[GGA-PBEsol] Fe8Ga(110) surface (space group I4/mmm), film 6.0 angstroms in thickness: total magnetic moment per atom = 2.10 Bohr magnetons per atom
[GGA-PBEsol] CeSbTe, thin (001)-oriented layer, approximately 9 Å thick: total magnetic moment per atom = 0.20 Bohr magnetons per atom
[GGA-PBEsol] Ti2VO6 (space group Pnnm), (100) surface, 9.3 Å film: total magnetic moment per atom = 0.11 Bohr magnetons per atom
[r²SCAN] Cd2CuP2O8(001) surface (space group P-1), film 13.0 angstroms in thickness: total magnetic moment per atom = 0.08 Bohr magnetons per atom
[r²SCAN] wolframite-type iron(II) molybdate: total magnetic moment per atom = 0.67 Bohr magnetons per atom
[PBEsol+SOC] SrCuMnTe3(010) surface (space group P21/m), film 4.1 angstroms in thickness: total magnetic moment per atom = 0.67 Bohr magnetons per atom
[HISS] MnGaSn, thin (001)-oriented layer, approximately 12 Å thick: total magnetic moment per atom = 1.23 Bohr magnetons per atom
[HSE12s] V2MnPd8, thin (100)-oriented layer, ca. 13 Å thick, in the ordered crystal's own setting, outermost Pd sites occupied by Ag: total magnetic moment per atom = 0.92 Bohr magnetons per atom
[GGA-PBEsol] NdScGe (space group I4/mmm), (001) surface, 7.9 Å film: total magnetic moment per atom = 1.28 Bohr magnetons per atom
[HSE] ThCo2P2 (space group P4/nmm), (100) surface, 6.0 Å film: total magnetic moment per atom = 0.42 Bohr magnetons per atom
[HSEsol] RuCo3(10-10) surface (space group P-3m1), film 4.4 angstroms in thickness: total magnetic moment per atom = 1.47 Bohr magnetons per atom
[GGA-PBEsol] MoFePtNi (space group I-4m2): total magnetic moment per atom = 0.48 Bohr magnetons per atom
[N12] Mn4Ni5PdCu2 (space group I4mm): total magnetic moment per atom = 1.45 Bohr magnetons per atom
[r2SCAN+rVV10] InCrO3(100) surface (space group Pnma), film 10.7 angstroms in thickness (remark: not the ground state): total magnetic moment per atom = 0.60 Bohr magnetons per atom
[r²SCAN] FeO (space group Fm-3m): total magnetic moment per atom = 2.00 Bohr magnetons per atom
[TASK] Ba2ZrMnO6 (space group Fm-3m) (remark: not the ground state): total magnetic moment per atom = 0.30 Bohr magnetons per atom
[GGA-PBEsol] Co2NiAg(110) surface (space group P4mm), film 5.5 angstroms in thickness: total magnetic moment per atom = 1.04 Bohr magnetons per atom
[GGA-PBEsol] CsCl-type uranium arsenide(110) surface, film 14.6 angstroms in thickness: total magnetic moment per atom = 1.35 Bohr magnetons per atom
[HSE] TaCrN (space group P31m), (10-10) surface, 8.7 Å film: total magnetic moment per atom = 0.87 Bohr magnetons per atom
[r²SCAN] Sc4TiIn5(101) surface (space group P4/mmm), film 9.3 angstroms in thickness (remark: doubtful: two programs disagree under PBEsol): total magnetic moment per atom = 0.18 Bohr magnetons per atom
[GGA-PBEsol] MnCo2Ni5 (space group Fmm2): total magnetic moment per atom = 1.22 Bohr magnetons per atom
[GGA-PBEsol] CoPt2Ni3 (space group P3m1), (11-20) surface, 6.6 Å film: total magnetic moment per atom = 0.81 Bohr magnetons per atom
[DFT-LDA] Rh2AgSn2, thin (100)-oriented layer, ca. 11 Å thick, in the ordered crystal's own setting, outermost Rh sites occupied by Co: total magnetic moment per atom = 0.14 Bohr magnetons per atom
[r²SCAN] ordered MnP0.5As0.5 (space group Pmn21): total magnetic moment per atom = 0.92 Bohr magnetons per atom